At the LAK on r2SCAN geometries level, an O atom (bonded to 3 In and 1 Zn; to 2 In and 1 Zn without the defect; 3.21 Å from the defect) at interstitial H (charge -1; as a hydroxyl; nearest metals Zn at 2.3 Å, Zn at 2.5 Å, Zn at 2.6 Å, In at 2.7 Å and Ga at 3.3 Å) in amorphous-phase InGaZnO4 (remark: such values missed their lab check; a learned potential made the glass; it may ionize in a larger cell; metals trap two of the electrons, and in HSE06 such forms are almost never as stable as charge +1) shows a ¹⁷O quadrupolar coupling constant C_Q of 2.48 MHz.